Within r2SCAN+rVV10, a neutral indium-on-arsenic antisite defect (InAs) (site 2 of 5) in In7GaAs5Sb3 [R3m, #160] (48-atom simulation cell, with respect to the elemental phases) (remark: doubtful: it includes the strain energy of another functional's geometry) is found to have a formation energy E_f of 2.14 eV.